At the rev-vdW-DF2 level, CH adsorbed on N-precovered Ir(111) with 5.8 N atoms per nm² (lateral cell area: 1.03 nm²) (remark: this method missed its lab check on clean surfaces) shows a formation energy (reference species: CH4(g), H2(g)) of 1.13 eV and an E_ads − E_ads(clean surface), positive if weaker of 0.72 eV. According to PBEsol on HSE06 geometries, the S-Zr pair (S_N–Zr_Al) in AlN (charge -1, spin 1/2, about C1 symmetry, nucleus: Zr with 4 N at 2.13 to 2.50 Å and 1 S at 2.42 Å, part of the defect and with the most spin) (remark: not checked against measurements; the ground state is unsure) has a quadrupolar coupling constant of ⁹¹Zr of 4.81 MHz. At the r2SCAN+rVV10 level, the band of the skeletal bend at CH bonded to two C and Ru (mixed with the skeletal bend at C bonded to two C and N; 2 modes per cell) at the reacting site after the step aniline → NHPh* + H* (aniline dissociates at a bond to H) on clean (0001) surface of ruthenium (A_cell = 1.0 nm²) (remark: not checked against measurements; the product may have lower forms) shows an IR intensity per cell with the field normal to the surface of 0.2 km/mol. At the RPBE level, a Pd monomer on Nb(110) (remark: the same calculation in r2SCAN+rVV10 missed its lab check on metal adatoms) shows an adatom adsorption energy, E_ads = E(slab+atom) − E(slab) − E(atom) of -3.993 eV. At the binary-encounter-Bethe (BEB) theory on G0W0 levels//ωB97X-D3(BJ) level, gaseous BH3(NCMe) (name: (acetonitrile)trihydridoboron) (remark: not checked against measurements) shows a Maxwell-averaged electron ionisation rate coefficient ⟨σv⟩ at Te = 2 eV of 2.3e-16 m³/s, a Maxwell-averaged electron ionisation rate coefficient ⟨σv⟩ at Te = 3 eV of 1.9e-15 m³/s, a Maxwell-averaged electron ionisation rate coefficient ⟨σv⟩ at Te = 5 eV of 1.3e-14 m³/s and a Maxwell-averaged electron ionisation rate coefficient ⟨σv⟩ at Te = 10 eV of 6.7e-14 m³/s. At the r2SCAN-D4/SMD//B3LYP-D4 level, the water-induced splitting of the Si–N linkage of SiF3-N(SiH3)2 (a molecular model of silicon nitride) in aqueous media (6 additional explicit water molecules, pure water, associative mechanism) (remark: this method missed its lab check; the vibrations don't confirm a saddle; ωB97M-V's Si-N barriers are far below those from measured etch rates) shows a ΔG‡ at 25 °C (maximum rise in G from the reactants or any prior minimum) of 34.7 kJ mol⁻¹ and a per-bond log10 TST rate (rate in s⁻¹) in water alone at T = 25 °C of 6.7. At the HSE06 level, an O vacancy near the interface of orthorhombic HfO2(100) on amorphous SiO2 (2.1 Å into the amorphous SiO2 from interface 2, at a site bonded to 2 Si) (remark: one site in one model; shallow levels aren't counted) shows an equilibrium defect charge state for EF at the orthorhombic HfO2 VBM of 2 e and an equilibrium defect charge state for EF at the orthorhombic HfO2 CBM of 0.00 e. At the DD-PBE0 on HSE06 geometries level, vanadium substituting for B in c-BN (charge: +1 e, spin state: S = 1/2, approximate point group: -42m (D2d)) shows a spin population summed over all B atoms of 0.07 electrons, a spin population summed over all N atoms of -0.01 electrons and a spin population summed over all V atoms of 0.94 electrons. At the HSE06 level, Li on C's site in Si2CN4 [Aea2] (remark: this charge state isn't settled) shows a nearest-neighbour Li–N distance, charge state 0 of 1.93 Å, a lithium displacement from the lattice site in the 0 charge state of 2.11 Å, a nearest-neighbour Li–N distance, charge state -2 of 1.80 Å, a lithium displacement from the lattice site in the -2 charge state of 1.06 Å, a nearest-neighbour Li–N distance, charge state -3 of 1.89 Å and a lithium displacement from the lattice site in the -3 charge state of 0.86 Å. At the harmonic transition-state theory on rev-vdW-DF2 level, cleavage of WO2Cl2* into WO2Cl* + Cl* on a tetragonal WSi2(112) slab terminated by Si and pre-covered by 4.0 N(CH3)2 per nm² (lateral cell area: 1.24 nm²) (remark: this method missed its lab check on clean surfaces' barriers; the saddle has no imaginary mode on a rigid slab; the surface itself rearranges; the layer rearranges into a higher form than its reference, and a lower one may exist; any barrier to entering the layer is left out; may be too fast, as any rise to the separated fragments isn't counted) shows a log10 of the unblocked reaction probability per gas-surface encounter at 300 °C (no blocking by the layer) of -0.6. According to r2SCAN, the C-vacancy pair (C_N–V_N) in beta-Si3N4 (on N bonded to 3 Si at 1.74 Å on average and N bonded to 3 Si at 1.74 Å on average, magnetization 1 μB per cell at charge -1 and 0 μB per cell at charge -2, not the lowest-energy form at charge -1) (remark: the pair isn't bound at some charges; such barriers missed their lab check, and real ones can be far lower) has a classical electron-capture energy barrier from the crossing of the configuration-coordinate curves, initial charge -1 of 0.31 eV, a Marcus barrier for electron capture in charge state -1 of 0.31 eV and a Marcus barrier for valence-band hole capture by the -2 charge state of 1.15 eV. At the HSE06 level, Rh substituting for Ge (Rh_Ge) in tetragonal GeO2 (spin magnetic moments of 1 and 0 μB in charge states 0 and -1, respectively) (remark: such values missed their lab check) shows a relaxation energy in charge state 0, from the equilibrium geometry of charge state -1 of 0.73 eV, a SHR in charge state 0, from the geometry of charge state -1 of 9.2, an effective vibrational energy ħΩ of the charge 0 state along the 0/-1 configuration coordinate of 72 meV, a relaxation energy in charge state -1, from the equilibrium geometry of charge state 0 of 0.74 eV, a SHR in charge state -1, from the geometry of charge state 0 of 9.2 and an effective vibrational energy ħΩ of the charge -1 state along the 0/-1 configuration coordinate of 74 meV. According to DD-PBE0 on HSE06 geometries, Sn substituting for La (Sn_La) in A-La2O3 (charge 0, spin 1/2, about C3v symmetry, nucleus: Sn with 4 O at 2.09 to 2.10 Å, part of the defect and with the most spin) (remark: this charge is never the stable one; the isotropic part lacks core polarization) has a Fermi contact term of the ¹¹⁹Sn hyperfine interaction of -13402 MHz and an anisotropic ¹¹⁹Sn hyperfine coupling constant b (A∥ = a + 2b) of -212 MHz. According to HSE06, an O vacancy near the SiO2 interface on the polar faces of 4H-SiC (model 3) (2.3 Å deep in a-SiO2 on C-face 4H-SiC (000-1), interface 2, 2 Si neighbours) (remark: one site in one model; shallow levels aren't counted) has a stable charge state across the 4H-SiC band gap of 0.00 e. At the r2SCAN level, a Si dangling bond (backed by three Si) with added CH3 near the interface of SiO2 on Si0.75Ge0.25(001) strained to Si (0.8 Å into the Si0.75Ge0.25 from interface 2) (remark: one site in one model; its depth differs with its charge; this method missed its lab check) shows a d(C-H), q = 0 of 1.083 Å, a harmonic C-H bond-stretching frequency, q = 0 of 3176 cm^-1, an anharmonic C-H stretch wavenumber, charge state 0 of 3065 cm^-1, a harmonic C–deuterium stretch wavenumber, q = 0 of 2332 cm^-1 and an anharmonic fundamental C–²H stretch wavenumber, charge state 0 of 2271 cm^-1. According to r2SCAN+rVV10, a 3-atom Ti cluster on bare β-Mo2N(001) (lowest form found, unreacted with the surface) (remark: this method missed its lab check; the slab's magnetism may be an artefact) has a cluster binding energy per atom vs. separated adatoms on the surface (positive = bound) of 0.39 eV.